Simulation summary

r²SCAN+rVV10 with HSE06 band edges gives a film of cubic HfO2(110) on β-TeO3(01-12) a valence band step from TeO3 to HfO2 of 1.67 eV and a conduction band step from TeO3 to HfO2 of 3.96 eV.